crystal & space group & functional & average volume per atom [Å³ per atom] \\
\hline
paranatrolite (Na$_{2}$Al$_{2}$Si$_{3}$O$_{10}$·3H$_{2}$O) & - & r2SCAN meta-GGA & 11 \\
C$_{8}$H$_{6}$AgNO$_{2}$ & P2$_{1}$/c & r2SCAN+rVV10 & 10 \\
CaZnF$_{5}$ & C2/c & r2SCAN meta-GGA & 14 \\
Zn$_{3}$In$_{2}$O$_{6}$ & P1 & r2SCAN meta-GGA & 13 \\
Ba$_{3}$PtGa$_{2}$ & C2/c & r2SCAN meta-GGA & 33 \\
SrHfBi$_{3}$ & Pbcm & r2SCAN+rVV10 & 31 \\
ZrCuAg$_{2}$ & Pmm2 & r2SCAN meta-GGA & 17 \\
Sn3Sb2Se & P21/c & r2SCAN+rVV10 & 28 \\